Simulation summary

NH2/OH/NH-terminated amorphous Si2N2O (1.7, 3.4 and 3.4 groups/nm², respectively), reaction N-H* + SiH4 → N-SiH3* + H2, lateral cell area: 1.18 nm² by ωB97M-V//r²SCAN+rVV10 (remark: r2SCAN+rVV10 missed its lab check on barriers; its edge-sharing tetrahedra may be unusually reactive; one patch of a glass that a learned potential made; the slab has a lower form) => activation energy from the adsorbed state 1.65 eV, ETS relative to the separated reactants 1.31 eV
sigma-5 (310)[001] symmetric tilt grain boundary in fcc Al with Cu impurity, solute at its minimum-energy site, area per solute 1.01 nm² by r2SCAN => r_min(Cu–Al) measured from the solute 2.43 Å, Bader charge of the Cu solute -2.67 e, site volume of the Cu solute from Voronoi tessellation 12.9 Å^3
EI fragmentation of gaseous La(NH2) to La⁺ (La(NH2) + e⁻ → La⁺ + NH2 + 2e⁻) by B2GP-PLYP-D3(BJ)//ωB97X-D3(BJ) (remark: not checked against measurements; an atom's spin-orbit lowering may be too small) => 0 K thermochemical threshold energy 9.68 eV
glassy InGaZnO4, Zn atom (with a share of the trapped electrons; neighbours O at 2.02, 2.04 and 2.13 Å; nearest metal In at 2.61 Å; 1.7 Å from the defect) at an O vacancy holding one H (charge -1; as H on metal; the missing O was bonded to 3 In and 1 Zn; nearest metals Zn at 1.7 Å, In at 2.0 Å, In at 2.3 Å, In at 2.3 Å and Zn at 3.0 Å) by LAK on r²SCAN geometries (remark: such values missed their lab check; a learned potential made the glass; it may ionize in a larger cell; metals trap two of the electrons, and in HSE06 such forms are almost never as stable as charge +1; the sign means little, as η is near 1) => C_Q (e²qQ/h) of ⁶⁷Zn -19.5 MHz, quadrupolar asymmetry 0.95
vapor-phase elimination of atomic Cl from SiCl(NH2)2 to give Si(NH2)2 by CCSD(T)//ωB97X-D3(BJ) (remark: not checked against measurements) => bond cleavage energy at 0 K 2.69 eV
wurtzite AlN doped with 41.7% Sc on the cation sites, stress-free, one Al28Sc20N48 SQS, homogeneous ferroelectric reversal along the path through the layered-hexagonal nonpolar reference by LDA (remark: not checked against measurements) => energy difference between the reversed and initial states at fixed dopant positions -2.4 meV per formula unit
BaPtGe3 (space group I4mm), r2SCAN structure by r²SCAN + SOC + Boltzmann transport with a constant mean free path (remark: not checked against measurements) => transverse orbital magnetoresistance Δρ/ρ at Bλ = 100 T nm (averaged over three axes) 1.4 %, transverse orbital magnetoresistance Δρ/ρ at Bλ = 1000 T nm (averaged over three axes) 39 %, orbital Δρ∥/ρ0 averaged over three axes at Bℓ = 100 T·nm 0.70 %, orbital Δρ∥/ρ0 averaged over three axes at Bℓ = 1000 T·nm 13 %
C interstitial in a TiN(001)/amorphous HfO2/TiN(001) stack containing 5.2 additional O per nm², 8.6×10¹³ cm⁻² in the outer plane of the electrode at interface 1 by HSE06 (remark: one site in one model; includes another atom's leaving its site; includes a wider rearrangement of the stack; not checked against measurements) => formation energy at the electrode's Fermi level (against graphite) 2.21 eV
clean GaN(10-10) surface with one substitutional scandium atom at the nearest like top-layer site not directly bonded to the reacting site, reaction NH3(g) → NH2* + H* (dissociative adsorption; NH2 goes to the Ga atom and H to the N atom) at two bonded surface atoms (bare Ga and bare N), 1.32 nm² slab cell by RPBE//r²SCAN+rVV10 (remark: not checked against measurements; the adsorbed state is at another site) => energy of adsorption before reaction, with negative values for bound states -1.00 eV
Ge (space group Fd-3m), in uniaxial strain normal to (100), lateral lattice held by HSE06 on r²SCAN geometries (remark: not checked against measurements; a rough estimate, from a coarse k-mesh) => σ_ideal (uniaxial strain, est. at r2SCAN ε_peak) 18.3 GPa
CuO_ads → Cu_ads + O_ads on the (111) surface of copper by rev-vdW-DF2 (remark: this method missed its lab check; the saddle has no imaginary mode on a rigid slab) => intrinsic activation energy of the surface step, from the adsorbed reactant 0.09 eV
solid Zn(C9H16NO)2 (C9H16NO has SMILES CCCCN=C(C)C=C(C)[O-]), P-1 molecular crystal with 2 formula units in the primitive unit cell by rev-vdW-DF2 => Zn-O bond length (avg.) 1.975 Å, Zn-N bond length (avg.) 1.984 Å, shortest non-bonded C...H distance between molecules 2.65 Å, intermolecular d_min(H···H) 2.17 Å, shortest non-bonded O...H distance between molecules 2.51 Å, shortest non-bonded Zn...C distance between molecules 3.84 Å